## cubic Al2CuRh in Fm-3m, #225
r2SCAN meta-GGA results
weighted surface energy of the Wulff shape: 1.50 J m-2
degree of flatness of the equilibrium particle shape: 1
elongation of the Wulff shape: 1
sphericity (Wulff construction): 0.92
nanoparticle formation energy (size 5 nm): -0.514 eV atom⁻¹